Calculated properties

Calculations on the reactant adduct in the vapor-phase protolysis step In(CH3)(NH2)2 + NH3 → In(NH2)3 + CH4 (singlet spin state) with ωB97X-D3(BJ) yield an entropy relative to the separated reactants at 298 K and 1 bar of -145.5 J/(mol K) and a Hirshfeld charge of the first reactant fragment of -0.21 e.